Simulation summary

RPBE run on GaSe, sheet, on the lattice of GaS finished: electron affinity χ = 3.40 eV
r2SCAN run on Mg3Cu3S5Se [P3m1, #156] finished: enthalpy of formation = -0.88 eV/atom
MACE-MPA-0 (machine-learned potential) run on In2Ga2SeTe3 [Fmm2], -1.5% biaxial strain in the (100) plane finished: mean atomic volume = 29.8 Å³/atom
PBE run on ordered W0.5Mo0.5Se0.5STe0.5, 2D form, +1.6% uniaxial strain along the shortest lattice vector finished: computed smallest valence-to-conduction band gap at the same k-point = 1.631 eV
r2SCAN run on maricite NaMnPO4 [Pnma] (remark: not the ground state; doubtful) finished: orientationally averaged effective hole mass (harmonic average) = 4.894 m₀
PET-OMat-S (machine-learned potential) run on ordered PdGe0.5Si0.5 [Pmma, #51] finished: minimum optical phonon frequency ω_min at the Γ point (imaginary modes negative) = 23.24 cm⁻¹
PW91 run on B2 RuSi, cell parameters taken from RuAl (remark: without LO-TO splitting) finished: highest phonon wavenumber at q = 0 (without LO–TO splitting) = 154 cm⁻¹
PBEsol run on CoNiGeSi [P21/m, #11] finished: D(E) averaged from about 0.2 eV below to about 0.2 eV above EF = 0.400 states/eV per atom
GFN1-xTB (tight binding) run on ordered Hf0.25Ti0.75O2 [Cmmm, #65], +3% (100) biaxial strain, out-of-plane dimension fixed finished: orientationally averaged effective hole mass (harmonic average) = 0.908 m₀, strain energy per atom = 17.26 meV/atom, average in-plane stress (σxx + σyy)/2 (tensile > 0) = 8.780 GPa
MACE-MPA-0 (machine-learned potential) run on TaW3C2N2 [Pmm2, #25] finished: minimum optical phonon frequency ω_min at the Γ point (imaginary modes negative) = 92.21 cm⁻¹
LDA run on RbAu3PI [P3m1, #156] (remark: doubtful: it relaxed to a cell whose proportions differ from the given one's by over 8%) finished: mean atomic volume = 27.8 Å³/atom
PET-OMat-S (machine-learned potential) run on Sr2ZrSnO6 [P4/mmm], at 6 GPa finished: mean atomic volume = 13.7 Å³/atom